DFT results

When In3SSe2 (space group Cm) is calculated with PBE+D3(BJ), the unit-cell parameter a is 20.62 Å, the b lattice parameter is 3.975 Å, the unit-cell parameter c is 8.520 Å, the density ρ is 5.278 g cm⁻³, the average nearest-neighbor distance ⟨dNN⟩ is 2.594 Å and the conventional unit cell angle β is 105.6 °.

We ran r2SCAN+D3(BJ) on Mo4SSe7 (space group Pm) and found that its unit-cell parameter a is 5.690 Å, its b lattice parameter is 3.286 Å and its unit-cell parameter c is 12.95 Å.

When BeZnSe2 (space group I-42d) is calculated with PBE, the unit-cell parameter a is 5.480 Å and the unit-cell parameter c is 10.78 Å.

When Sn_Ga in CGSe (CuGaSe2) (space group P3m1) (1 in every 9 substituted) is calculated with PBEsol, the unit-cell parameter a is 3.954 Å, the unit-cell parameter c is 6.480 Å, the ⟨dNN⟩ (dopant site, 4-fold coordination) is 2.895 Å and the ΔV_atom/V_atom is 0.895 %.

When O_Br in BBrN2Sr2 (space group R-3m) (1 in every 4 substituted) is calculated with PBEsol, the unit-cell parameter a is 4.073 Å, the unit-cell parameter c is 25.66 Å, the ⟨dNN⟩ (dopant site, 6-fold coordination) is 2.946 Å and the ΔV_atom/V_atom is -3.576 %.

When Pb_Al (site 4 of 4) in AlInP2 (space group P1) (1 in every 8 substituted) is calculated with PBE, the unit-cell parameter a is 4.091 Å, the b lattice parameter is 9.137 Å, the unit-cell parameter c is 10.80 Å, the ⟨dNN⟩ (dopant site, 4-fold coordination) is 2.700 Å and the ΔV_atom/V_atom is 2.905 %.

When GeSb2Se2Te2 (space group R3m) is calculated with rev-vdW-DF2, the unit-cell parameter a is 4.155 Å, the unit-cell parameter c is 39.72 Å, the density ρ is 6.117 g cm⁻³, the average nearest-neighbor distance ⟨dNN⟩ is 2.888 Å and the average interlayer spacing is 13.24 Å.

When MgO2Zn (space group Cm) is calculated with r2SCAN, the unit-cell parameter a is 21.35 Å, the b lattice parameter is 3.264 Å and the unit-cell parameter c is 5.613 Å.